Task: estimate the HSE06-D3(BJ)//r2SCAN+rVV10 with a CCSD(T) cluster correction result for the etch step (*O)3GeF + H2O(g) → (*O)2GeF(OH) + *OH (H2O breaking the Ge-O back bond; Ge in place of the reacting Si atom) on SiO₂(101) surface in the α-cristobalite phase with a silanol number of 4.9 OH/nm² (single silanols) (simulation cell of 1.63 nm²) (remark: r2SCAN+rVV10 missed its lab check on barriers; a higher saddle may lie on the way).
Answer: activation energy E_a with respect to the adsorbed reactant state 1.63 eV, TS energy relative to isolated reactants 0.96 eV and reverse barrier height 0.89 eV

Task: estimate the HSE06-D3(BJ)//r2SCAN+rVV10 with a ωB97M-V cluster correction result for the etch step (*Si)3Si• + CF3I(g) → (*Si)3SiI + CF3(g) (the dangling bond taking I from CF3I) on H/Si(111) at a coverage of one H on every top-layer Si atom (simulation cell of 1.15 nm²) (remark: r2SCAN+rVV10 missed its lab check on barriers; a barrierless path may exist; semilocal DFT tends to lower or remove radicals' barriers).
Answer: activation energy E_a with respect to the adsorbed reactant state 0.55 eV, TS energy relative to isolated reactants 0.20 eV, reverse activation energy relative to the adsorbed products 1.08 eV and largest forward energy span between any two states of the reaction profile, including desorption 0.55 eV